HSE06 ΔSCF on r²SCAN geometries gives a defect pair of zinc incorporated on the gallium sublattice and tin incorporated on the gallium sublattice in ZB gallium arsenide (charge 0, atom: Sn with 4 As at 2.58 to 2.61 Å, part of the defect) (remark: such values missed their lab check, which had only other elements; one k-point can split like atoms by about 0.3 eV) a Sn 3d XPS chemical shift vs. Sn on the Ga site (q = +1) of -0.28 eV.